When a NbSi2/CdSe(0001) Schottky junction is calculated with r2SCAN meta-GGA, the interface energy per unit area is 1.53 J/m². We ran r2SCAN meta-GGA on Zn_Ga substitutional defect at the interface between Pd(001) and GaAs(001) (at a coverage of 0.78 × 10¹⁴ atoms cm⁻²) (remark: an idealized interface; this method failed its lab check on Si and Ge) and found that its electron Schottky barrier height shift, doped minus undoped is 0.16 eV.